Simulation summary

An O atom (bonded to 2 H, and to Hf of the surface; donating an H bond to O) of intact adsorbed H2O on aminated monoclinic HfO2(001), with 3.8 bridging NH2 and 3.8 bridging OH per nm² (coverage 0.95 per nm²) was studied in r2SCAN ΔSCF on r2SCAN+rVV10 geometries (remark: its lab check passed, but had no case like this; the surface is metastable, as it has a lower form; at best metastable, as a reacted form is lower), where its core-level O 1s binding energy (from the vacuum level of the adsorbate-free surface, calibrated to one measured line) equals 538.63 eV, its core-level O 1s binding-energy shift (relative to the substrate's own line) equals 3.92 eV, its initial-state part of the O 1s shift (relative to the substrate's own line) equals 1.96 eV and its final-state (screening) part of the O 1s shift (relative to the substrate's own line) equals 1.96 eV.
Within r2SCAN+rVV10, the reaction Si-O + HBr → Si-Br + H-O of one molecule with one Si-O bond in SiOCN (amorphous, 11 at% H, model formula Si40O40N18C10H14) (at one 1.67 Å bond picked for a low product, with the attacked Si bonded to 3 O and 1 C, and the leaving O to 2 Si at an angle of 153° to the bond, at the transition state) (remark: the glass is a bond-switching model) is found to have a Bader charge of the attacked Si of 2.98 e, a Bader charge of the leaving O of -1.52 e, a Bader charge of the molecule's Br of -0.65 e and a Bader charge of the transferred H of 0.60 e.
A C atom (in C2H6AlCl; bonded to 3 H and Al; one of 2 alike) of reacted AlMe2Cl (turned into C2H6AlClF (with F from the slab, on Si)) on Si(111), with one F on each top Si atom (coverage 0.87 per nm²) was studied in r2SCAN+rVV10 (remark: an idealized termination; other products may be lower), where its bond length C-H equals 1.09 Å, its bond length C-Al equals 1.93 Å and its height above the adsorbate-free surface's top heavy atom equals 2.5 Å.
the gas-phase ligand-exchange reaction HfF4 + Ga(CH3)3 → Hf(CH3)F3 + Ga(CH3)2F was studied in collision-limit rate theory on CCSD(T)//ωB97X-D3(BJ) (remark: not checked against measurements; no saddle was found, and the real rate may be far lower), where its log10 of an upper bound on the rate constant in cm³ molecule⁻¹ s⁻¹ (100 °C, high-pressure limit) equals -20.5, its log10 of an upper bound on the rate constant in cm³ molecule⁻¹ s⁻¹ (200 °C, high-pressure limit) equals -17.9, its log10 of an upper bound on the rate constant in cm³ molecule⁻¹ s⁻¹ (300 °C, high-pressure limit) equals -16.2 and its log10 of an upper bound on the rate constant in cm³ molecule⁻¹ s⁻¹ (400 °C, high-pressure limit) equals -14.9.
Within rev-vdW-DF2//r2SCAN+rVV10, the reaction Ga(C2H5)* + F* + C2H6(g) → Ga(C2H5)2* + HF(g) at a top Ga atom (originally bonded to 6 F) on GaF3(01-12) at its sixfold site (2.01 nm² cell) (remark: not checked against measurements; a state may be metastable) is found to have a reaction energy of the ligand's uptake of 2.20 eV.
Within binary-encounter-Bethe (BEB) theory on G0W0 levels//ωB97X-D3(BJ), gaseous HfCl(OMe)3 (name: chlorotrimethoxohafnium) (remark: not checked against measurements) is found to have a peak total electron-impact ionization cross section of 22.3 Å² and an electron energy at the peak of the ionization cross section of 79 eV.
interstitial H in amorphous In-Sn-Zn oxide (In:Sn:Zn = 1:1:1) (charge -1, as a hydroxyl whose O is bonded to Zn at 1.97 Å, In at 2.23 Å, In at 2.28 Å, with the next O 1.66 Å from H) was studied in r2SCAN (remark: a learned potential made the glass; this method's wavenumbers just missed their lab check), where its harmonic O-H stretch wavenumber equals 3028 cm-1, its O-H bond length equals 0.998 Å and its Bader charge of H equals 0.62 e.
A Zn atom (neighbours O at 1.93, 1.99 and 2.00 Å; H at 1.65 Å; nearest metal Zn at 2.84 Å; 1.65 Å from the defect) at an O vacancy holding one H (charge -1; as H on metal; the missing O was bonded to 1 In, 1 Ga and 2 Zn; nearest metals Zn at 1.9 Å, Zn at 2.0 Å, Ga at 2.0 Å, In at 2.2 Å and Zn at 2.8 Å) in amorphous In-Ga-Zn oxide (In:Ga:Zn = 1:3:6) was studied in r2SCAN ΔSCF (remark: not checked against measurements; a learned potential made the glass; it may ionize in a larger cell; metals trap two of the electrons, and in HSE06 such forms are almost never as stable as charge +1; without the cell's charged background, about 0.2 eV higher per unit of positive charge), where its core-level Zn 2p binding-energy shift (relative to its element's mean in the defect-free film) equals 0.24 eV.
the reaction CH2N* → HCN* + H* on Si/Ti-terminated Ti5Si3(0001) was studied in RPBE//rev-vdW-DF2 (remark: the program warned about an electronic state), where its activation barrier from the adsorbed reactant equals 0.59 eV.
Within rev-vdW-DF2//r2SCAN+rVV10, the etch step (*O)SiF3 + HF(g) + HF(g) → *OH + HF(g) + SiF4(g) (HF breaking the last Si-O back bond, with a second HF as the proton's relay; once the site has reacted with 2 HF) on α-cristobalite SiO2(101) with 4.9 × 10¹⁴ NH2 cm⁻² (lateral cell size: 1.63 nm²) (remark: not checked against measurements; a better way to the gas may need less; the surface is metastable, as it has a lower form) is found to have a desorption energy of both gaseous products of 1.00 eV.
Within rev-vdW-DF2, SiH(NMe2)3 adsorbed on bare TiN(111), ending in Ti (coverage 1.08 per nm², reacted: split into SiC6H18N3 (on Ti) and H (on Ti), 1 Si-H bond opened) (remark: the same calculation in r2SCAN+rVV10 missed its lab check; other products may be lower) is found to have a reactive adsorption energy from the gas (negative if exothermic) of -3.75 eV.
the reaction acac* → CH3C(O)CHC(CH2)O* + H* on Al/Cu-terminated θ-CuAl2(101) (acac: acetylacetonate) was studied in r2SCAN+rVV10//rev-vdW-DF2 (remark: the same calculation in rev-vdW-DF2 missed its lab check), where its activation barrier from the adsorbed reactant equals 1.05 eV.
Within rev-vdW-DF2, a bilayer of α-In2Se3-type Al2Te3 (fourfold side down) in AbBcA AbBcA stacking (sites lettered from the bottom, anions in capitals) (remark: not checked against measurements; rough, as the gap is nearly or fully closed) is found to have an electrostatic potential step (vacuum above minus below) of -2069.4 mV.
Within PBEsol at r2SCAN's lattice, the N–In complex (N(O)–In(Sn)) in tetragonal SnO (charge -1, Cs symmetry, local vibrational mode: the 2nd highest of 2, mainly a stretch of Sn-N) (remark: its lab check passed, but had no case like this; may lie within the host's longitudinal optical band) is found to have a harmonic wavenumber of 540 cm-1.
Within r2SCAN on HSE06 geometries, Re on Zn's site in wurtzite ZnO (space group P63mc) (charge +3, spin 1, about C3v symmetry, nucleus: Zn with 4 O at 1.95 to 2.09 Å, 3.46 Å from the atom with the most spin, mean of 3 alike) (remark: the isotropic part lacks core polarization) is found to have an isotropic ⁶⁷Zn hyperfine coupling a of 6.04 MHz and an axial ⁶⁷Zn hyperfine coupling b (A∥ = a + 2b) of 0.45 MHz.
H2* → 2 H* on MeCp-precovered Rh(211) (2.2 MeCp nm⁻²) (periodic surface cell of 1.78 square nanometres) was studied in harmonic transition-state theory on optB88-vdW//rev-vdW-DF2 (remark: the same calculation in rev-vdW-DF2 missed its lab check on clean surfaces' barriers; any barrier to entering the layer is left out; no saddle, as the path falls straight to the products), where its log10 of the reaction probability per collision from the gas (300 °C, if the layer doesn't block it) equals -0.1.